Simulation summary

compound  symmetry  system  functional  result
monoclinic TcO(SeO3)  C2/m  -  r2SCAN+rVV10  formation energy per atom -1.18 eV atom⁻¹
rhombohedral Ag3BiS3  R3c  -  r2SCAN+D4  calculated bandgap energy 1.03 eV
tetragonal La12Mg3Ni2  I4/mmm  -  r²SCAN  calculated bandgap energy 0.00 eV
trigonal K2AuAs  P-3m1  -  HSE  calculated bandgap energy 0.81 eV
CsICl4  I4/mcm  -  GGA-PBE  magnetization M 0.00 μB per atom
Mg2Nb3B4O3  P-3m1  -  GGA-PBE  compression modulus 209 GPa
orthorhombic ordered ScIn0.5Ga0.5  Cmcm  -  r²SCAN  crystal density 5.38 g/cm^3; E_coh per atom 3.85 eV atom⁻¹; N(EF) 0.699 per eV per atom
orthorhombic Mn4Fe2BeAl  Pmm2  -  r2SCAN+rVV10  crystal density 6.37 g/cm^3; energy above the lowest-energy combination of other phases 67 meV atom⁻¹; E_coh per atom 3.99 eV atom⁻¹; N(EF) 0.56 per eV per atom
tetragonal KSeF5  I4mm  -  PBE0  magnetization M 0.00 μB per atom
cubic PaO2H  Fm-3m  -  r²SCAN  crystal density 11.11 g/cm^3; energy above the lowest-energy combination of other phases 179 meV atom⁻¹; E_coh per atom 6.29 eV atom⁻¹
hexagonal Th2Ta3O11  P-62m  ISPIN = 1  r²SCAN  crystal density 8.53 g/cm^3; E_coh per atom 7.52 eV atom⁻¹; N(EF) 0.495 per eV per atom
Ca(OH)2·H2O  C2/m  -  r2SCAN+rVV10  formation energy per atom -1.67 eV atom⁻¹